Simulation summary

dissociation of adsorbed CH2CCHCC into adsorbed CHCCHCC and H on the Al/Ni-terminated NiAl(110) surface; rev-vdW-DF2 (remark: not checked against measurements); surface reaction energy ΔE, each adsorbate in its own cell: 0.68 eV
amorphous TiO2 with 4.1 OH/nm², MoCl5 adsorbed on a full inhibitor layer of bis(dimethylamino)dimethylsilane (bound by SiMe2(NMe2)2 + H* → SiC4H12N* + C2H7N; 2.0 per nm²), 1.46 nm² surface unit cell; transition-state theory on rev-vdW-DF2//r²SCAN+rVV10 (remark: not checked against measurements; one patch of a glass that a learned potential made; the adsorbed precursor is ionized, so this holds only at about one per cell; with estimated vibrations); Arrhenius E_des for intact molecular desorption at 400 °C: 0.60 eV; log10 k_des (k_des in s⁻¹) for desorption of the intact molecule at 250 °C: 10.8; log10 k_des (k_des in s⁻¹) for desorption of the intact molecule at 400 °C: 12.1; log10 k_des (k_des in s⁻¹) for desorption of the intact molecule at 550 °C: 12.9
(Y, Ta) co-doped BaTiO3 perovskite (1 Y and 1 Ta on Ti sites per 8 f.u.), lowest-energy arrangement identified, zero stress, space group Cm (No. 8); r²SCAN+rVV10 (remark: not checked against measurements); average distance from Ba to its bonded neighbors: 2.873 Å; length of the shortest bond to any barium atom: 2.762 Å; effective number of neighbours coordinating barium: 11.7; greatest distance of any Ba atom from its ideal site: 0.16 Å; average distance from Ti to its bonded neighbors: 1.921 Å; length of the shortest bond to any titanium atom: 1.797 Å
NH2 adsorbed on Ir(111) precovered with 13.6 F per nm², 1.03 nm² cell; optB88-vdW//rev-vdW-DF2 (remark: the same calculation in rev-vdW-DF2 missed its lab check on clean surfaces); energy of formation from NH3(g) and H2(g): -1.21 eV; ΔE_ads relative to the clean surface (positive = weaker adsorption): -0.74 eV
m-HfO2, complex of interstitial F and an Al substitutional on Hf, charge -1, spin 1/2, about C1 symmetry, nucleus: F with 3 Hf at 2.12 to 2.66 Å and 3 O at 2.36 to 2.42 Å, part of the defect, 2.36 Å from the atom with the most spin; PBEsol on HSE06 geometries (remark: this charge is never the stable one; in a test radical the isotropic part was over 25% off the all-electron value); isotropic part of the fluorine-19 hyperfine coupling: -6.77 MHz; anisotropic ¹⁹F hyperfine constant b (A∥ = a + 2b): 4.80 MHz
wurtzite-structure AlN with 16.7% of its cation sites occupied by Lu, (0001)-oriented film at +2% biaxial strain, single Al40Lu8N48 special quasirandom structure; PBEsol (remark: not checked against measurements); low-frequency dielectric constant for E ⊥ c, clamped cell: 9.45; κ_33 (static, fixed strain): 12.37
dicobalt hexacarbonyl tert-butylacetylene adsorbed on a free monolayer of h-BN, associative (non-dissociative) adsorption at 0.74 nm⁻²; r²SCAN+rVV10; net charge of the adsorbed species by Bader partitioning: -0.03 e; vacuum level shift ΔE_vac due to adsorption: 0.22 eV
the gas-phase dissociation Ge(OH)(Me-amd) → Ge(OH) + Me-amd, Me-amd: N,N'-dimethylacetamidinato; B2GP-PLYP-D3(BJ)//ωB97X-D3(BJ) (remark: not checked against measurements); ΔE_diss(0 K): 3.83 eV